Simulation summary

DFT-r2SCAN predicts that CoLa₂N (space group P-3m1) has a mass density of 6.52 g cm⁻³, an energy relative to the most stable decomposition products of 75 meV per atom, a crystal binding energy relative to isolated atoms of 5.07 eV/atom and a N(E_F) of 0.56 per eV per atom. DFT-HSE06 predicts that orthorhombic Cu2GeSe3 (space group Imm2) has a formation enthalpy of -0.35 eV/atom. Measurements on it find a formation enthalpy of -173.9 kJ/mol, or -0.3004 eV/atom (298 K, EMF). HSEsol gives Na₂Se₂ (space group P6₃/mmc) a magnetic moment per atom of 0.00 μB per atom. r²SCAN+rVV10 gives P4O7 (space group P21/c) a theoretical bandgap of 4.17 eV. DFT-r2SCAN predicts that LiK₂CsSe₄ (space group I4/mcm) has an average volume per atom of 35.7 Å³ per atom. DFT-r2SCAN gives MoTiB₄ (space group P6/mmm) an average volume per atom of 8.6 Å³ per atom. DFT-r2SCAN gives Be₄Ni₅P (space group C2/m) a mass density of 6.58 g cm⁻³, an energy relative to the most stable decomposition products of 33 meV per atom, a crystal binding energy relative to isolated atoms of 4.62 eV/atom and a N(E_F) of 0.48 per eV per atom. DFT-r2SCAN gives Ca5Ir9Sn2B2 (space group P-6m2) a magnetic moment per atom of 0.00 μB per atom.